sinoite (Si$_2$N$_2$O), -4.5% biaxial strain in the (001) plane by HSE06@PBE => calculated band gap 7.0 eV
Zn$_2$Cd$_2$S$_3$Se in P3m1, +1.2% uniaxial strain along [1-100] by Stillinger-Weber (force field) => volume 23 Å³ per atom